Formula, Space group, Case, Theory, Remark, Result
"SiO2(0001) (α-quartz) with 9.7 geminal silanols/nm², post-modified with 0.7 HF/nm²", -, "recoil ejection of SiF(OH) from the surface, kick along the outward normal to the group SiF(OH) as a whole, which has 2 Si-O bonds to the surface and whose Si lies 3.17 Å below the highest atom, 1.44 nm² cell at 0 K, one trajectory after a recoil of 18.82 eV, the departing fragment being the kicked atoms with any ligands that hung on them, less any that have broken away", r2SCAN molecular dynamics, "may be off, as the trajectory didn't conserve energy well", Δz of the departing fragment at 7.22 fs 0.53 Å; Δz of the departing fragment at 14.74 fs 1.01 Å; Δz of the departing fragment at 24.45 fs 1.50 Å; Δz of the departing fragment at 38.94 fs 2.00 Å; Δz of the departing fragment at 62.89 fs 2.51 Å; Δz of the departing fragment at 95.36 fs 3.01 Å
"aqueous conversion of [Pb(SO4)2(H2O)3]²⁻ (roughly square pyramidal, singlet, ligand bound by 2 sulfuryl O) to [Pb(SO4)2(H2O)2]²⁻ (seesaw, singlet, ligand bound by 2 sulfuryl O)", -, "balanced by liquid water; ligand, in any protonation state: sulfate", ωB97M-V/SMD//B3LYP-D4 with no outer waters, not checked against measurements, change in standard Gibbs free energy at 25 °C -14.9 kJ mol⁻¹
gas-phase reaction of Zr(N(CH3)2)4 with HI to form Zr(N(CH3)2)3I and HN(CH3)2, -, -, ωB97X-D3(BJ), -, S(products) − S(reactants) at 298 K and 1 bar 8.2 J/(mol K); ΔZPVE from reactants to products 21.3 kJ mol⁻¹
Hf0.5Zr0.5O2 in the orthorhombic Pbcn structure with 6.25% Al and 6.25% Ta substitution on the cation sublattice, -, "clamped to the polar phase's (001) plane at -2% biaxial strain, in its own lowest orientation, one quasi-random Hf14Zr14Al2Ta2O64 cell", HSE06 on r2SCAN+rVV10 geometries, not checked against measurements, calculated electronic band gap (counting any defect levels) 5.70 eV
"H-Si(100) surface (2×1, 1 H on each dimer atom)", -, "etch step (*Si)2(*SiH)Si• + SF6(g) → (*Si)2(*SiH)SiF + SF5(g) (the dangling bond taking F from SF6), 1.18 nm² cell", r2SCAN+rVV10, -, "change in outward dipole moment per cell from the initial surface to the transition state -0.22 e Å; TS Hirshfeld charge (reacting Si atom) 0.08 e; TS Hirshfeld charge (reacting S atom) 0.61 e; TS Hirshfeld charge (reacting F atom) -0.15 e; dipole moment change Δμ_z per cell (z pointing out of the surface, after minus before the step, any volatile product removed) -0.12 e Å"
Mo(PhEt)2 adsorbed on Mo(321) precovered with 9.0 NH per nm², -, "1.67 nm² cell, PhEt: ethylbenzene", rev-vdW-DF2, this method missed its lab check on clean surfaces; the search may have missed a lower arrangement of the layer, adsorption energy ΔE_ads (exothermic negative) -0.70 eV
nitrided SiO2 film on the Si(001) substrate, -, O atom (bonded to 2 Si at 1.62 Å with an angle of 131°; 3.5 Å from the defect's centre; 2.0 Å into the amorphous SiO2 from the interface) at a Si dangling bond (backed by three Si) with added Cl (charge 0; 0.4 Å into the Si from the interface) in a stack, HSE06, one small model of the interface, IAO partial charge on O in the ground state -0.91 e
In2O3 in the amorphous phase, -, "In atom (neighbours O at 2.14, 2.17, 2.18, 2.25 and 2.28 Å; H at 1.85 Å; nearest metal In at 3.21 Å; 1.85 Å from the defect) at interstitial H (charge -1; as H on metal; nearest metals In at 1.9 Å, In at 2.8 Å, In at 2.8 Å, In at 3.1 Å and In at 3.5 Å)", LAK on r2SCAN geometries, "such values missed their lab check, which had only other elements; a learned potential made the glass; usually not the lowest form at this charge; the sign means little, as η is near 1", C_Q (e²qQ/h) of ¹¹⁵In 84 MHz; asymmetry η_Q of the quadrupole coupling tensor 0.91
the aqueous equilibrium [SiO2(OH)2]²⁻ + C7H6O3 ⇌ [SiO(C7H4O3)(OH)2]²⁻ + H2O, -, "ligand, in any protonation state: salicylate", DLPNO-CCSD(T)/CBS//B3LYP-D4 plus ωB97M-V/SMD solvation with no outer waters, "not checked against measurements, and ωB97M-V/SMD's mean absolute error on binding constants is 9.3 log units", log10 equilibrium constant (25 °C) 13.6
short-circuited W(110)/wurtzite Al0.67Sc0.33N(0001)/W(110) capacitor, -, "8 cation planes thick, ordered alloy with zigzag chains of the rarer cation, bcc W strained to fit the film, abrupt single-domain model, with 2/3 N added for each outermost cation at its top interface, polarized away from the top interface", PBEsol on r2SCAN+rVV10 geometries, the same calculation in HSE06 missed its lab check; an electrode reconstructed, conduction-band offset from the electrode Fermi level (P away from the interface) 1.59 eV; n-type Schottky barrier with polarisation pointing towards the interface 1.16 eV; p-type Schottky barrier with polarisation pointing away from the interface 1.17 eV; E_F − E_V at the interface that the polarisation points towards 1.61 eV
H-covered AlN(000-1) surface, -, "neutral As atom on N's site, H on three top atoms in four, 1.00 nm² cell", HSE06-D3(BJ)//r2SCAN+rVV10, "includes a rearrangement of the surface; its k-points omit Γ, so the gap may be too wide", "calculated gap of the thin slab with its surface states (with As in the third atomic layer) 3.37 eV; highest occupied level of the slab (with As in the third atomic layer, relative to vacuum) -4.16 eV; lowest unoccupied level of the slab (with As in the third atomic layer, relative to vacuum) -0.79 eV; calculated gap of the thin slab with its surface states (with As in the fifth atomic layer) 2.97 eV; highest occupied level of the slab (with As in the fifth atomic layer, relative to vacuum) -3.70 eV; lowest unoccupied level of the slab (with As in the fifth atomic layer, relative to vacuum) -0.72 eV"
germanium, "Fd-3m, No. 227", "ordered alloy with O substituting for 1 of 16 Ge atoms, neutral Ge15O cell of symmetry Imm2, in tension along [111], other stresses relaxed", r2SCAN, "the cell distorts with no load, and only one orientation of that was followed", true tensile stress σ at ε = 15% 11.1 GPa; true tensile stress σ at ε = 17.5% 11.4 GPa; true tensile stress σ at ε = 20% 11.3 GPa; true tensile stress σ at ε = 22.5% 10.3 GPa
"single nickel adatom at the B-type step edge, with its triangular microfacet, on aluminum (111)", -, -, transition-state theory on r2SCAN+rVV10, "this method missed its lab check on barriers; the adatom is metastable, as it's lower once it enters or rearranges the surface", k_edge per path for hopping along the step foot (T = 25 °C) 1400 s⁻¹; k_edge per path for hopping along the step foot (T = 100 °C) 110000 s⁻¹; k_edge per path for hopping along the step foot (T = 250 °C) 1.6e+07 s⁻¹; k_edge per path for hopping along the step foot (T = 400 °C) 2.6e+08 s⁻¹
clean Ta(110) single-crystal surface, -, "ordered monolayer of the phosphonic acid C12H11O3P (R-PO(OH)2 → RPO3H* + ½ H2, R = biphenyl-4-yl)", optB88-vdW on rev-vdW-DF2 geometries, "not checked against measurements; a small difference, which magnifies errors; at one density or more, a proton has passed between the heads, so the equation gives their average form", energy change per molecule added on taking the packing density from 4.35 to 5.21 per nm² (negative if energy is released) -1.3 eV
β-gallia, "C2/m, No. 12", "calcium–vacancy complex (Ca_Ga–v_Ga), on the Ga site with 4 O neighbours at a mean 1.84 Å and the Ga site with 6 O neighbours at a mean 2.00 Å, net spin 2 μB at charge 0 and 1 μB at charge -1", HSE06, the same atoms are lower as another defect; such energies were too low in their lab check, "vertical emission energy for radiative capture of an electron by the defect in charge state 0 1.20 eV; vertical optical ionization energy, electron to the conduction band, initial charge state -1 3.64 eV"
the reaction CH3CH2OH* → CH3CHOH* + H* on Ru(0001) precovered with 3.1 Me-amd per nm², -, "1.59 nm² cell, Me-amd: N,N'-dimethylacetamidinate", rev-vdW-DF2, this method missed its lab check on clean surfaces' barriers; it binds differently on the clean surface; the clean surface's cell may differ in width, difference in gas-referenced transition-state energy between the covered and clean surfaces (covered − clean) 0.81 eV
uncovered (110) face of tungsten, -, "surface W atom (bonded to H and 10 W, and to Se of the adsorbate; 0.1 Å above the adsorbate-free surface's top heavy atom) beside reacted H2Se (split into Se (on W) and 2 × H (on W)), coverage 0.88 per nm²", r2SCAN ΔSCF on r2SCAN+rVV10 geometries, "its lab check passed, but had no case like this; other products may be lower", BE(W 4f7/2) relative to the Fermi edge with single-line experimental calibration 31.41 eV; W 4f7/2 binding energy shift relative to the substrate peak 0.02 eV; initial-state W 4f7/2 chemical shift referenced to the substrate signal 0.21 eV; final-state (screening) contribution to the W 4f7/2 binding energy shift from the substrate line -0.19 eV
atomic H adsorbed on Al/Co-terminated CoAl(110) precovered with 7.7 Cl per nm², -, 0.91 nm² cell, rev-vdW-DF2, -, net Bader charge of the adsorbate -0.45 e; ΔWF on adsorption 0.04 eV; wavenumber of the stiffest harmonic adsorbate mode 1284 cm-1
ScAl, "Pm-3m, No. 221", "freestanding NW (wire axis ∥ [110], D = 0.78 nm), 12 atoms per repeat, as Al6Sc6", r2SCAN, "this method missed its lab check on elements' work functions; magnetic here, unlike the bulk, perhaps spuriously", work function Φ 3.34 eV
gallium mononitride, -, "oxygen–hydrogen complex (O_N–H_i), net spin 1 μB at charge +1 and 0 μB at charge 0, in a metastable form at charge +1", r2SCAN, one charge is never the lowest (negative U); the pair isn't bound at some charges; such values missed their lab check, 0 K emission peak width (FWHM) for capture of a CBM electron by the +1 charge state 0.53 eV
"4H-SiC(0001) with a monolayer of H bonded atop the surface Si atoms, one per Si", -, "reaction Si-H* + ZnEt2 → Si-ZnEt* + C2H6 (ligand exchange on a hydrogen-ended surface), 0.98 nm² cell", r2SCAN+rVV10, on the hexagonally stacked one of this polytype's two terraces, "calculated initial band gap E_g of the thin slab with its surface states 2.84 eV; calculated E_gap (thin slab, incl. surface states, TS) 2.03 eV; calculated gap between the highest occupied and lowest unoccupied levels of the reacted thin slab (surface states included, any gaseous product removed) 2.58 eV"
boron-doped InP (F-43m) with a dopant concentration of 6.1×10²⁰ atoms/cm³ (3.12% of the indium replaced), -, "periodic array of neutral dopants, at the undoped r2SCAN+rVV10 lattice, no spin-orbit coupling", TASK on r2SCAN geometries, the same calculation in HSE06 missed its lab check, calculated change in E_g with doping (host-like valence edge to host-like conduction edge) -0.227 eV
Al(N(CH3)2)2(Me-amd) adsorbed on Al-terminated NiAl(100), -, "Me-amd: N,N'-dimethylacetamidinate", RPBE//rev-vdW-DF2, the same calculation in rev-vdW-DF2 missed its lab check, "adsorption energy ΔE_ads (exothermic negative) -1.56 eV; energy of formation from Al(s), CH4(g), NH3(g) and H2(g) 7.16 eV"
Ta_4 adsorbed on pristine β-Si3N4(0001), -, lowest heaped or upright form, r2SCAN+rVV10, "an atom lies within the surface; the surface is metastable, as it has a lower form", "shortest Ta-Ta bond length in the cluster 2.62 Å; shortest distance to a surface N atom 2.12 Å; cluster net charge from Bader analysis 3.49 e; net spin magnetization of the cluster by Hirshfeld partitioning 1.6 Bohr magnetons; cluster–support adhesion energy, E_adh (gas-phase cluster fixed in the adsorbed geometry as reference, positive for binding) 15.74 eV"